crystal & system & theory & remark & density of atomic contacts across the interface between film-side Hf and electrode-side Ru [per nm²] & min. contact length (film Hf to electrode Ru) [angstrom] & average Hf(film)–Ru(electrode) contact distance [angstrom] \\
\hline
a shorted capacitor of polar (Pca21) Hf0.5Zr0.5O2 (111) between Ru(0001) electrodes & 6 cation planes thick, ordered alloy, hcp Ru strained to fit the film, abrupt single-domain model, polarization counted from cubic fluorite, with Y in place of all the outermost cations and 1/2 O removed for each outermost cation at its top interface, polarized away from the top interface, at the interface that the polarization points toward & r²SCAN+rVV10 & not checked against measurements & 13.3 & 3.02 & 3.32 \\